trigonal Al3Ti4N7 (P3m1, #156) by r²SCAN -> net magnetization 0.0 Bohr magnetons per atom